DFT results

Formula; Symmetry; System; Functional; Remark; Result
Si; Fd-3m, No. 227; Zr_i at the 90° Shockley partial, Burgers vector 1/6⟨112⟩, line along ⟨110⟩, glide plane (111), core structure: glide set, with the single-period reconstruction, one defect per 15.4 Å of line; HSE06 on r2SCAN geometries; "the same calculation in r2SCAN missed its lab check; the clean core has a lower form, which was corrected for"; "defect–dislocation binding energy at EF = EV + 0.1 eV, positive for attraction 1.45 eV; defect–dislocation binding energy at EF = EV + 0.98 eV, positive for attraction 1.62 eV"
α-Al2O3; -; Pb substitutional on Al, charge 0, spin 1/2, about C3 symmetry, nucleus: Al with 6 O at 1.83 to 2.01 Å, 3.37 Å from the atom with the most spin, mean of 3 alike; HSE; the isotropic part lacks core polarization; "principal ²⁷Al hyperfine coupling of smallest magnitude -2.71 MHz; ²⁷Al principal hyperfine constant Aii (middle in magnitude) -3.79 MHz; ²⁷Al principal hyperfine constant Aii (largest in magnitude) -4.24 MHz"
O vacancy in the near-interface region of amorphous SiO2 on a single MoS2 layer; -; 4.5 Å into the amorphous SiO2 from interface 1, total charge 0, reaction: Si-Si + a free H atom → Si• + H-Si, or a bridge of H; LC-ωPBE; "one path at one site in one model; may include a change elsewhere in the stack; not checked against measurements"; reverse energy barrier 0.80 eV
monoclinic ZrO2; P21/c; Nb on Zr's site next to interstitial F, charge -1, spin 1/2, about C1 symmetry, nucleus: O with 3 Zr at 2.16 to 2.24 Å and 1 Nb at 2.24 Å, 2.24 Å from the atom with the most spin; r2SCAN on HSE06 geometries; -; "¹⁷O NQCC 0.35 MHz; site spin magnetisation (Voronoi-cell integration) 0.025 electrons"
transition state for the gas-phase protolysis reaction TaF5 + HBr → TaBrF4 + HF; -; singlet path; ωB97X-D3(BJ); -; "length of the developing hydrogen–fluorine bond 1.24 Å; Mayer bond index for the forming H-F bond 0.35"
cleavage of CH3CHCH2* into CH3CHCH* and H* on Al/Cu-terminated η2-CuAl(001) (setting with b shortest and a longest); -; -; RPBE//rev-vdW-DF2; not checked against measurements; reaction energy for separately adsorbed reactants and products 0.70 eV
amorphous indium zinc oxide with an atomic In:Zn ratio of 1:5; -; "O atom (neighbours Zn at 2.00 Å (which has 4 O), Zn at 2.00 Å (4 O), Zn at 2.06 Å (4 O), Zn at 2.08 Å (3 O), Zn at 2.20 Å (4 O); 4.05 Å from the defect) at an O vacancy holding one H (charge 0; as H on metal; the missing O was bonded to 1 In and 3 Zn; nearest metals Zn at 1.7 Å, Zn at 2.0 Å, Zn at 2.2 Å, In at 2.7 Å and Zn at 3.2 Å)"; LAK on r2SCAN geometries; a learned potential made the glass; "spin-up minus spin-down s-electron count in the atomic PAW sphere 0.005 electrons; on-site p spin magnetisation within the PAW radius 0.082 electrons"
cleavage of the Fe(CO)3–PF3 bond in gas-phase Fe(CO)3(PF3); -; -; r2SCAN-D4//ωB97X-D3(BJ); "not checked against measurements; a ground state's spin is unsure"; BDE at 0 K 1.54 eV
amorphous-phase In2O3; -; "O atom (bonded to 4 In; 3.71 Å from the defect) at interstitial H (charge -1; as a hydroxyl; nearest metals In at 2.6 Å, In at 2.7 Å, In at 2.7 Å, In at 2.9 Å and In at 2.9 Å)"; r²SCAN; "not checked against measurements; a learned potential made the glass; metals trap two of the electrons, and in HSE06 such forms are almost never as stable as charge +1; includes a lasting rearrangement of the glass; without the cell's charged background, about 0.2 eV higher per unit of positive charge; with the core hole its sign may differ"; "O 1s BE shift (initial state only) vs. mean O BE of the defect-free film -0.27 eV; change in the atom's initial-state O 1s binding energy on introducing the defect -0.15 eV"
reaction SiH3CH3* → CH3* + SiH3* on Si-terminated NiSi2(111) precovered with 5.2 CH3 per nm²; -; 1.15 nm² cell; RPBE//rev-vdW-DF2; the reactant is unbound in this method, so this means little; forward barrier Ea,fwd, referenced to the adsorbed reactant 2.31 eV
N-covered (15.3 per nm²) rearranged C54-TiSi2(001), starting from the bare surface; -; removal of one surface atom as Ti(g), 1.57 nm² cell; rev-vdW-DF2//r2SCAN+rVV10; "not checked against measurements; a rebuilt layer, which a real surface needn't reach; an upper bound"; removal energy at the easiest site found, with any ligands taken from the surface 7.97 eV
aqueous cleavage of the Si-Ge bond of Si(OH)-Ge at a corner of a ten-atom cage cut from silicon and capped with H, as on a (111) face, with Si elsewhere (a cluster model of SiGe) by HF2⁻; -; 3 further explicit waters, etchant at 1 mol/L, associative path; ωB97M-V/C-PCM//B3LYP-D4; "this method missed its lab check; the change with temperature is unreliable; rough, as its top isn't a saddle; ωB97M-V's barriers for Ge and SiGe are far above those from measured etch rates"; log₁₀(k_TST/s⁻¹) per bond (80 °C, [etchant] = 1 M) 3.6